Computed values

Compound & Space group & Functional & Isolated-layer ionization energy IE (work function if metallic) [eV] & Vacuum level difference across the freestanding monolayer [eV] & Computed E_g(monolayer) − E_g(bulk) [eV] & Areal magnetization of an isolated monolayer [μB per nm²] & Exfoliation energy [meV Å⁻²] \\
\hline
1T-hafnium ditelluride & P-3m1, #164 & r2SCAN+D4 & 4.81 & 0.00 & 0.00 & 0 & 15.0 \\